First-principles data

With r2SCAN+rVV10, we obtain for Na2CdCl4 (sodium cadmium chloride) (space group Pbam) an E_form of -1.84 eV per atom.